Computed values

| Crystal | Space group | Functional | Optical reflectivity R at 450 nm [%] | Optical reflectivity R at 550 nm [%] | Optical reflectivity R at 633 nm [%] | Optical reflectivity R at 650 nm [%] |
|---|---|---|---|---|---|---|
| Ba$_{2}$NiRhSn$_{4}$ | Amm2 | r2SCAN | 44 | 41 | 40 | 40 |
| Ba$_{2}$Bi$_{2}$O$_{5}$ | P4/mmm | r2SCAN | 22 | 22 | 24 | 25 |